Calculated properties

bare RuAl(110), C atom (bonded to O and 2 C) of intact adsorbed phenol, coverage 1.00 per nm² by r2SCAN ΔSCF on r2SCAN+rVV10 geometries (remark: not checked against measurements) -> core-level C 1s binding-energy shift (relative to C bonded to O and 2 C in gaseous phenol, after adding the adsorbate-free surface's work function) -1.48 eV, initial-state part of the C 1s shift (relative to C bonded to O and 2 C in gaseous phenol, after adding the adsorbate-free surface's work function) 1.78 eV, final-state (screening) part of the C 1s shift (relative to C bonded to O and 2 C in gaseous phenol, after adding the adsorbate-free surface's work function) -3.26 eV
α-cristobalite SiO2 (101) with silanol number αOH = 4.9 nm⁻² (single silanols), C atom (in C3NiO3; bonded to O and Ni; one of 3 alike) of the adsorbed product of the step Ni(CO)4 → Ni(CO)3* + CO, surface concentration Γ = 0.61 nm⁻² by HSE06 ΔSCF on r2SCAN+rVV10 geometries (remark: not checked against measurements; the product may have lower forms; less sure, as electrons probably drifted into a level that the hole pulls down) -> C 1s binding energy shift relative to C bonded to O and Ni in gas-phase Ni(CO)4 -1.07 eV
monoclinic HfO2(-111) hydroxylated to 2.3 bridged and 2.3 terminal OH groups/nm², C atom (bonded to 3 H and C; one of 2 alike) of intact adsorbed iPrOH, surface concentration Γ = 0.76 nm⁻² by PBEsol ΔSCF on r2SCAN+rVV10 geometries (remark: not checked against measurements) -> C 1s BE shift relative to C bonded to 3 H and C in isolated gas-phase IPA, 2-atom average -0.51 eV
amorphous Si3N4 with surface densities of 4.3 F per nm² and 4.3 NH per nm², C atom (bonded to H, N and C; one of 2 alike) of intact adsorbed pyridine, surface concentration Γ = 0.86 nm⁻² by PBEsol ΔSCF on r2SCAN+rVV10 geometries (remark: not checked against measurements; one small patch, and a learned potential made the glass; the surface is metastable, as it has a lower form; less sure, as electrons probably drifted into a level that the hole pulls down) -> C 1s binding energy shift with respect to C bonded to H, N and C in pyridine vapor 0.37 eV
Mo(110), with half a layer of O in threefold hollows (2×1), C atom (in C3H8N; bonded to 2 H, N and C) of reacted Zr(NEtMe)4 (split into C9H24N3Zr (on Mo and O) and C3H8N (on Mo)), coverage 0.55 per nm² by RPBE ΔSCF on r2SCAN+rVV10 geometries (remark: not checked against measurements; other products may be lower) -> core-level C 1s binding-energy shift (relative to C bonded to 2 H, N and C in gaseous Zr(NEtMe)4, after adding the adsorbate-free surface's work function) -0.60 eV
bare Ru(0001), C atom (in C13H17HfO; bonded to H, 2 C and Hf, and to Ru of the surface; one of 2 alike) of reacted Hf(MeCp)2Me(OMe) (split into C13H17HfO (on Ru) and CH3 (on Ru)), coverage 0.63 per nm² by PBEsol ΔSCF on r2SCAN+rVV10 geometries (remark: not checked against measurements; other products may be lower) -> core-level C 1s binding-energy shift (relative to C bonded to H, 2 C and Hf in gaseous Hf(MeCp)2Me(OMe), a mean over 4 such atoms, after adding the adsorbate-free surface's work function) -0.13 eV
hydroxylated monoclinic ZrO2(001), with 7.5 bridging OH per nm², C atom (in C12H29N3Ta; bonded to N and 3 C) of the adsorbed product of the step O-H* + Ta(NtBu)(NEt2)3 → O-Ta(NtBu)(NEt2)2* + HNEt2, coverage 0.93 per nm² by r2SCAN ΔSCF on r2SCAN+rVV10 geometries (remark: not checked against measurements; the product may have lower forms) -> core-level C 1s binding-energy shift (relative to C bonded to N and 3 C in gaseous Ta(NtBu)(NEt2)3) -0.29 eV, initial-state part of the C 1s shift (relative to C bonded to N and 3 C in gaseous Ta(NtBu)(NEt2)3) 0.60 eV, final-state (screening) part of the C 1s shift (relative to C bonded to N and 3 C in gaseous Ta(NtBu)(NEt2)3) -0.89 eV
clean (111) surface of copper, C atom (bonded to H, O and 2 C) of intact adsorbed AlMe2(OiPr), surface concentration Γ = 0.67 nm⁻² by PBEsol ΔSCF on r2SCAN+rVV10 geometries (remark: not checked against measurements) -> core-level C 1s binding-energy shift (relative to C bonded to H, O and 2 C in gaseous AlMe2(OiPr), after adding the adsorbate-free surface's work function) -0.91 eV
hydroxylated α-Al2O3(0001) surface with 15.3 bridging OH groups per nm², C atom (in a molecule with no bond to the surface; bonded to H, C and 2 Co) of intact adsorbed dicobalt hexacarbonyl tert-butylacetylene, surface concentration Γ = 0.73 nm⁻² by r2SCAN ΔSCF on r2SCAN+rVV10 geometries (remark: not checked against measurements) -> core-level C 1s binding-energy shift (relative to C bonded to H, C and 2 Co in gaseous CCTBA) -1.22 eV, initial-state part of the C 1s shift (relative to C bonded to H, C and 2 Co in gaseous CCTBA) -0.49 eV, final-state (screening) part of the C 1s shift (relative to C bonded to H, C and 2 Co in gaseous CCTBA) -0.73 eV
4H-carborundum (P63mc, no. 186), B–B complex (BC–BC), 4H polytype, charge 0, on the C site with 4 Si at 1.89 Å, atom: C with 4 Si at 1.89 to 1.91 Å, 3.2 Å from the defect by r2SCAN ΔSCF (remark: such values missed their lab check) -> C 1s core-level shift relative to the same site in the perfect crystal 0.12 eV, C 1s core-level shift with respect to the site-averaged pristine bulk value 0.15 eV, C 1s BE shift due to initial-state effects, relative to the same lattice site in the pristine bulk 0.30 eV, screening contribution to the C 1s binding-energy shift with respect to the corresponding site in the pristine crystal -0.18 eV
clean (111) surface of iridium, C atom (in CO; bonded to O, and to Ir of the surface) of the adsorbed product of the step Ni(CO)4 → Ni(CO)3* + CO*, surface concentration Γ = 0.98 nm⁻² by RPBE ΔSCF on r2SCAN+rVV10 geometries (remark: not checked against measurements; the product may have lower forms) -> C 1s BE shift (adsorbate-free surface WF added, ref. C bound to O and Ni in Ni(CO)4 gas) -2.39 eV
unpassivated Si(111) surface in the 2×2 adatom–rest-atom structure, C atom (bonded to H and 2 C, and to Si of the surface; one of 2 alike) of intact adsorbed aniline, surface concentration Γ = 0.65 nm⁻² by PBEsol ΔSCF on r2SCAN+rVV10 geometries (remark: not checked against measurements; the real surface's full reconstruction is left out) -> C 1s XPS chemical shift vs. C bonded to H and 2 C in gaseous aniline, mean of 2 such atoms -0.85 eV
SiO2 on the polar faces of 4H-SiC, C atom (bonded to 1 C at 1.47 Å and 3 Si at 1.70 to 1.97 Å; bonded to the added C; 5.5 Å into the 4H-SiC from the interface at the Si face (0001) of 4H-SiC) at interstitial C (charge -2; 6.6 Å into the 4H-SiC from the interface at the Si face (0001) of 4H-SiC) in a stack by HSE06 ΔSCF (remark: atoms' shifts narrowly missed their lab check; one small model of the interface) -> C 1s core-level shift relative to the mean binding energy inside defect-free 4H-SiC -2.65 eV